Calculated properties

monoclinic zirconia (space group P21/c, monoclinic), pair made of Al at the Zr position and C at the O position, charge 0, spin 1/2, on the O site with 3 Zr at a mean 2.09 Å, about C1 symmetry, nucleus: Zr with 7 O at 2.03 to 2.34 Å, 3.31 Å from the atom with the most spin / r2SCAN on HSE06 geometries (remark: this charge is never the stable one) / ⁹¹Zr quadrupole coupling constant CQ: 28.8 MHz / atomic spin population (Voronoi partitioning): 0.013 electrons
HZO (space group Pc, monoclinic), pair made of Al at the Hf position and N at the O position, polar orthorhombic phase, Hf and Zr in alternate (001) planes, charge +1, spin 1/2, on the O site with 2 Hf and 1 Zr at a mean 2.11 Å, about C1 symmetry, nucleus: Zr with 7 O at 2.04 to 2.30 Å, 3.08 Å from the atom with the most spin / r2SCAN on HSE06 geometries / ⁹¹Zr quadrupole coupling constant CQ: -40.6 MHz / atomic spin population (Voronoi partitioning): 0.010 electrons